Calculated properties

Formula; Space group; System; Method; Remark; Result
Al3Y9N2; P-3m1; neutral N self-interstitial, 28-atom supercell; PBEsol; -; DOS within ~0.4 eV of EF 0.509 states/eV per atom
WAlSe4; C2/m; -; r²SCAN; -; "G_Hill 37.14 GPa; Young's modulus (Voigt–Reuss–Hill average) 91.22 GPa; isotropic Poisson ratio (VRH) 0.228; longitudinal sound speed in the polycrystalline material 3.966 km s⁻¹; shear sound speed (polycrystalline) 2.354 km s⁻¹; Debye temperature ΘD from the average sound velocity 278.0 K"
Sn2HfCa3N6; C2/m; -; SevenNet-0 (machine-learned potential); -; B0 132 GPa
RuRh6Pd; P4/mmm; -; LDA (VWN); -; DOS within ~0.4 eV of EF 1.252 states/eV per atom
CuPdZrMg; F-43m; neutral antisite Pd on the Mg sublattice, 32-atom supercell; r²SCAN; -; DOS within ~0.4 eV of EF 0.653 states/eV per atom
Al6Ga4P5Sb5; P1; neutral Sb vacancy (site 3 of 5), relative to the pure elements, supercell of 40 atoms; PBEsol; -; E_f 2.9 eV
K2UF6; P-62m; (10-10) surface, 5.7 Å film; PBEsol; -; EA 2.5 eV
AuZn4P7; P1; large pair separation; HSE06; -; "computed largest eigenvalue gap in the neighborhood of the Fermi level 0.524 eV; computed energy gap between occupied and unoccupied states 0.524 eV"
AlCuFeTi (110) surface; F-43m; 12.4 Å thick film; PBEsol; -; DOS within ~0.2 eV of EF 0.849 states/eV per atom
AlB2AsPSb; Cm; -; PET-OMAD-S (machine-learned potential); -; B0 98 GPa
YHBrI; P63mc; -; rVV10; -; formation energy -1.6 eV/atom
HfCs2BrI5; I4mm; neutral H interstitial, relative to the pure elements, supercell of 36 atoms; HSE06; doubtful: it includes the strain energy of another functional's geometry; E_f 2.6 eV
Ni6BSi2; P31m; neutral Si vacancy, relative to the pure elements, supercell of 27 atoms; r²SCAN+rVV10; -; E_f 3.0 eV
Zn4Sc3La; P4/mmm; Ta-on-Sc substitution (site 2 of 3), 1 out of 12; r²SCAN; -; DOS within ~0.4 eV of EF 0.815 states/eV per atom
LaS2; Immm; -; GW (G0W0@HSE06); -; computed Eg 2.9 eV
NbTa4Ti3C4; P3m1; neutral Ta self-interstitial, 48-atom supercell; SCAN+rVV10; -; DOS within ~0.4 eV of EF 0.525 states/eV per atom
CoPd2Ni; R3m; (11-20) surface, 6.6 Å film; r²SCAN; -; computed Eg 0.0 eV
CuNpPO; P4/nmm; -; r²SCAN; -; formation energy -1.8 eV/atom
CdMg5S6 (010) surface; C2/m; 16.6 Å thick film; r²SCAN; -; computed Eg^dir 1.979 eV
cadmium oxide (CdO); P3m1; Zn-on-Cd substitution (site 2 of 6), 1 out of 24; vdW-DF; doubtful: it includes the strain energy of another functional's geometry; substitutional energy -0.7 eV
Bi2In6Au (100) surface; P2/m; 13.4 Å thick film; r²SCAN; -; surface formation energy 0.4 J m-2
Ni12Pt3Fe; Fmmm; Mn-on-Ni substitution (next to 8 Ni and 4 Pt), 1 out of 24; r²SCAN; -; "DOS within ~0.4 eV of EF 0.916 states/eV per atom; spin polarization around the Fermi energy -65.49 %; total magnetization of the cell 30.28 Bohr magnetons; highest spin moment of any atom 3.812 Bohr magnetons"
MoTi3C3N (11-20) surface; R3m; 7.6 Å thick film; PBEsol; -; vacuum work function 3.9 eV
AgLi2I3; Cmc21; -; MACE-MPA-0+D3(BJ) (machine-learned potential); -; volume per atom 32 A^3/atom